According to r2SCAN+rVV10, InMe3 adsorbed on hydroxylated monoclinic HfO2(-111), with 2.3 terminal OH and 2.3 bridging OH per nm² (not dissociated, surface concentration 0.76E14 cm-2) has a shortest adsorbate–surface C–Hf distance of 2.41 angstrom, a shortest adsorbate–surface In–O distance of 2.22 angstrom, a largest In-C bond length change, adsorbed minus free molecule of 0.320 angstrom and a largest C-H bond length change, adsorbed minus free molecule of 0.016 angstrom. At the rev-vdW-DF2 level, CH$_3$C(CH$_3$)CH$_3$ on Hf/N-terminated HfN(100) (remark: the program warned about an electronic state) shows a shortest C-Hf distance (adsorbate C, surface Hf) of 2.36 angstrom and a C–C bond length in the adsorbate of 1.53 angstrom. According to rev-vdW-DF2, CHCHCCHCH/HfSi(210) (Si termination, lattice parameters b < c < a) has a shortest C-Hf distance (adsorbate C, surface Hf) of 2.18 angstrom, a shortest C-Si distance (adsorbate C, surface Si) of 1.90 angstrom, a longest C-H bond length in the adsorbate of 1.13 angstrom and a maximum C-C bond length within the adsorbate of 1.43 angstrom.